Computed values

A (001)-oriented surface of monoclinic Ta6O (C2/m) was studied in DFT-r2SCAN, where its vacuum work function equals 4.59 eV. Within DFT-r2SCAN, DyNiSi (Pnma) is found to have a phonon-limited resistivity at 300 K along the most conductive direction (r2SCAN) of 31.86 μΩ·cm, a maximum-to-minimum directional resistivity ratio from the r²SCAN functional of 2.31, a ρph(77 K) from Ziman's resistivity formula of 8.06 μΩ·cm, a phonon-limited (1/ρ)(dρ/dT) at T = 300 K from r2SCAN of 0.363 % per K, an electron transport lifetime τtr at 300 K (Drude model, r2SCAN) of 8.3 fs and a plasma energy ħω_p (r2SCAN) of 3.44 eV.